crystal & symmetry & system & method & result \\
\hline
Ru2Al3 & I4/mmm & Cu substituting for Ru, 1 in 10 & MACE-MPA-0 (machine-learned potential) & substitutional energy 1.21 eV \\
Fe$_{5}$Co$_{3}$Ni$_{2}$ & C2/m & - & GGA-PBEsol & formation energy per atom 0.02 eV/atom \\
Mg3HgSe4 & P-43m & - & HSE06 hybrid DFT & density 4.530 g/cm3; avg. NN distance r$_{NN}$ 2.586 Å; unit-cell parameter a 6.001 Å; average distance from Se to its 4 nearest neighbors 2.599 Å \\
Ir$_{3}$Co$_{4}$Ag & P2/m & iron on the cobalt site (site 1 of 3), site fraction 1/16 & GGA-PBEsol & unit-cell parameter a 4.516 Å; b-axis lattice constant 5.301 Å; lattice constant c 4.521 Å; mean distance between the dopant and its 12 nearest neighbours 2.637 Å; ΔV$_{atom}$/V$_{atom}$ 0.201 % \\